Calculated properties

According to DFT-r2SCAN, CaCuScTe2S (space group Cmcm, #63) has a mean electron effective mass of 0.57 electron masses.

According to r²SCAN+rVV10, CuS3I (space group P1, #1) has a mean electron effective mass of 0.75 electron masses.

At the DFT-r2SCAN level, LiCaP (space group Pnma, #62) shows a mean electron effective mass of 0.60 electron masses.

At the DFT-r2SCAN level, Cu3AuS2 (space group R-3m, #166) shows a mean electron effective mass of 0.28 electron masses.

According to DFT-r2SCAN, Ba3Cr2S6 (space group R-3c, #167) has a mean electron effective mass of 2.10 electron masses.

According to DFT-r2SCAN, BaCaZr2O6 (space group P4/mmm, #123) has a mean electron effective mass of 0.57 electron masses.

According to r²SCAN+rVV10, RbNaCu2I4 (space group I222, #23) has a mean electron effective mass of 1.20 electron masses.

According to DFT-r2SCAN, CsK3Mg2Sn2 (space group Pm, #6) has a mean electron effective mass of 0.37 electron masses.

At the r²SCAN+U+rVV10 level, HgMnTc2O8 (space group P-3m1, #164) shows a mean electron effective mass of 4.80 electron masses.

According to r²SCAN+rVV10, Ca2AsI (space group R-3m) has a mean electron effective mass of 0.45 electron masses.

According to r²SCAN+U, Ni3TeO6 (space group R-3, #148) has a mean electron effective mass of 0.38 electron masses.

According to DFT-r2SCAN, CaAcAlS4 (space group P2_1/m, #11) has a mean electron effective mass of 0.50 electron masses.

According to DFT-r2SCAN, PaF4 (space group P-42_1c, #114) has a mean electron effective mass of 14.00 electron masses.

At the r²SCAN+rVV10 level, C30H30Er2N2O16 (space group P-1, #2) shows a mean electron effective mass of 46.00 electron masses.

According to r²SCAN+U, BaV3(BO3)4 (space group P1, #1) has a mean electron effective mass of 25.00 electron masses.

At the r²SCAN+rVV10 level, KLiTlBr3 (space group P2_1/m, #11) shows a mean electron effective mass of 1.00 electron masses.

At the DFT-r2SCAN level, LaBO3 (space group Cmcm, #63) shows a mean electron effective mass of 4.30 electron masses.

According to r²SCAN+U, Sr2MnNbO6 (space group I4/m) has a mean electron effective mass of 0.52 electron masses.

At the r²SCAN+rVV10 level, C6H9N3O5S (space group Cc, #9) shows a mean electron effective mass of 12.00 electron masses.

At the DFT-r2SCAN level, Sr2SiS4 (space group Pnma, #62) shows a mean electron effective mass of 0.72 electron masses.

According to DFT-r2SCAN, Be2Ge2As3P (space group C2) has a mean electron effective mass of 0.38 electron masses.

According to r²SCAN+rVV10, La3In5S12 (space group Ia-3d, #230) has a mean electron effective mass of 0.30 electron masses.

According to r²SCAN+U+rVV10, KTlFe2Br8 (space group P-1, #2) has a mean electron effective mass of 6.70 electron masses.

According to r²SCAN+rVV10, CsAg2IBr2 (space group P21/m) has a mean electron effective mass of 0.41 electron masses.